Simulation summary

We ran r2SCAN on a neutral vacant Ga site (VGa) (next to 1 As and 3 Sb) in AsGa2In2Sb3 in R3m, No. 160 (32 atoms per supercell) and found that its DOS near EF (about ±0.4 eV) is 0.250 states/eV per atom. We ran r2SCAN on CHf5N3P in Cm, No. 8 and found that its DOS near EF (about ±0.4 eV) is 0.288 states/eV per atom and its ΔE_mix vs. I4/m Hf5CN4 and I4/m Hf5CP4 is 179.0 meV/atom. We ran PBEsol on face-centered cubic gold and found that its DOS near EF (about ±0.4 eV) is 0.304 states/eV per atom, its direction-averaged Drude plasma frequency is 8.939 eV and its orientation-averaged ρλ product is 8.348 10⁻¹⁶ Ω m². Measurements on it find a plasma energy of 8.89 eV (Drude fit to optical data). We ran PBEsol on Ta substituting for Nb in β-Nb2N in P-31m (16.7% Ta) and found that its DOS near EF (about ±0.4 eV) is 0.406 states/eV per atom. We ran r2SCAN on Ag3H2KN2 in R3m, No. 160 (remark: doubtful) and found that its DOS near EF (about ±0.4 eV) is 0.219 states/eV per atom. We ran PBEsol on a substitutional S impurity at the As site (SAs) in AsGaInN in P3m1, No. 156 (doped with 25% sulfur) and found that its DOS near EF (about ±0.4 eV) is 0.262 states/eV per atom. When AuCu3-type Bi3La is calculated with PBEsol (remark: doubtful), the DOS near EF (about ±0.4 eV) is 0.534 states/eV per atom. We ran PBE on a substitutional Cd impurity at the Ag site (CdAg) (next to 9 Ag and 3 Sn) in Ag2AuSn in P3m1, No. 156 (doped with 5.56% cadmium) and found that its DOS near EF (about ±0.4 eV) is 0.351 states/eV per atom. When a substitutional Mg impurity at the Ti site (MgTi) in AlC2TaTi2 in P63/mmc, No. 194 (doped with 25% magnesium) is calculated with PBEsol, the DOS near EF (about ±0.4 eV) is 0.430 states/eV per atom. We ran LDA on a substitutional Ni impurity at the Co site (NiCo) (next to 2 Co, 2 Fe and 8 Pt) in CoFePt2 in Cmmm, No. 65 (doped with 25% nickel) and found that its DOS near EF (about ±0.4 eV) is 1.164 states/eV per atom, its spin polarization around the Fermi energy is -32.54 %, its net spin magnetic moment per cell is 19.9 μB and its max. atomic spin moment ms is 2.804 μB. When Al9MoNbTaTi4 in Pmmm, No. 47 is calculated with PBE, the DOS near EF (about ±0.4 eV) is 0.611 states/eV per atom. We ran r2SCAN on CoNiPt2Si4 in Pm, No. 6 and found that its DOS near EF (about ±0.4 eV) is 0.248 states/eV per atom. We ran PBEsol on Hg substituting for Al in NbRu2Al in Fm-3m (1 in 8) and found that its DOS near EF (about ±0.4 eV) is 0.264 states/eV per atom. We ran PBE+D3(BJ) on a substitutional N impurity at the S site (NS) (next to 3 Hf) in HfNbS4 in P-3m1, No. 164 (doped with 6.25% nitrogen) and found that its DOS near EF (about ±0.4 eV) is 0.370 states/eV per atom. When B3Ru2 in P63/mmc, No. 194 is calculated with PBE+D2, the DOS near EF (about ±0.4 eV) is 0.217 states/eV per atom. We ran LDA on pyrite-type rhodium ditelluride and found that its DOS near EF (about ±0.4 eV) is 0.638 states/eV per atom. When a neutral vacant W site (VW) in C3Ta2W in P21/m, No. 11 (24 atoms per supercell) is calculated with PBE, the DOS near EF (about ±0.4 eV) is 0.290 states/eV per atom. When Sc2Si3Y2 in P-6m2, No. 187 is calculated with LDA, the DOS near EF (about ±0.4 eV) is 0.569 states/eV per atom. We ran RPBE on CdLi in P-6m2, No. 187 and found that its DOS near EF (about ±0.4 eV) is 0.387 states/eV per atom. We ran PBEsol on TiNbO4 in Cmmm (remark: doubtful) and found that its DOS near EF (about ±0.4 eV) is 0.468 states/eV per atom. We ran PBEsol on neutral antisite Nb on the Si sublattice (NbSi) (site 1 of 2) in C4NbSi2Ta in P3m1, No. 156 (32 atoms per supercell) and found that its DOS near EF (about ±0.4 eV) is 0.361 states/eV per atom. We ran PW91 on a neutral vacant Si site (VSi) (site 1 of 4) in Si4TiZr in Amm2, No. 38 (30 atoms per supercell) and found that its DOS near EF (about ±0.4 eV) is 0.303 states/eV per atom. When TaWSe4 in P-3m1 is calculated with r²SCAN+rVV10, the DOS near EF (about ±0.4 eV) is 0.340 states/eV per atom. When MnP-type palladium monogermanide(010) (3.6 Å thick film) is calculated with r2SCAN, the DOS near EF (about ±0.4 eV) is 0.512 states/eV per atom.